am-SiO₂ with a surface OH concentration of 4.1 per nm², O atom (in C4H10OSi; bonded to C and Si; accepting an H bond from O) of the adsorbed product of the step O-H* + O-Si(nPr)(OMe)2* → (O)2Si(nPr)(OMe)* + MeOH (earlier: Si(nPr)(OMe)3 binds at O-H and loses OMe as MeOH), coverage 0.69 × 10¹⁴ cm⁻² / r²SCAN on r²SCAN+rVV10 geometries (remark: one small patch, and a learned potential made the glass; the surface is metastable, as it has a lower form; the product may have lower forms) / Bader atomic charge q(O) in the electronic ground state -1.40 e / Bader atomic charge q(O) in the core-hole final state, hole charge counted -0.79 e / gain in QTAIM electron population of the adsorbate due to the core hole (exaggerates the charge transfer) 0.12